Y₆SnGe₂Te₃ (C2/m); r2SCAN+rVV10; number of 4s electrons per germanium atom in filled states: 1.4; occupied Ge 4s band center relative to the Fermi level: -7.87 eV; number of 4p electrons per germanium atom in filled states: 3.3; occupied Ge 4p band center relative to the Fermi level: -1.43 eV; number of 5s electrons per tellurium atom in filled states: 1.7; occupied Te 5s band center relative to the Fermi level: -11.86 eV
MnAuTe4 (P2/m); r2SCAN+rVV10; intraband plasma frequency: 3.02 eV; RMS Fermi velocity: 5.64 ×10⁵ m/s; resistivity–mean free path product (ρλ): 32.2 ×10⁻¹⁶ Ω m²; plasma frequency along the direction where it is lowest: 2.71 eV; largest principal plasma frequency: 3.31 eV; ρ0λ along the best axis: 27.0 ×10⁻¹⁶ Ω m²
CdB₂O₂(OH)₄ (C2/c); HSE06; theoretical lowest direct bandgap: 6.45 eV; theoretical E_gap with SO coupling: 6.02 eV
potassium barium iodide (K₂Ba₃I₈) (C2/m); r2SCAN+rVV10; ΔE_hull: 97 meV per atom; cohesive energy Ec: 3.42 eV atom⁻¹; theoretical density: 3.58 g/cc; formation energy E_f calculated with spin–orbit coupling (SOC): -1.858 eV atom⁻¹